DFT results

[r2SCAN] B₆Co₂₃(1 1 1) (Fm3̄m): meta-GGA (r2SCAN) adsorption energy for *F = -0.65 eV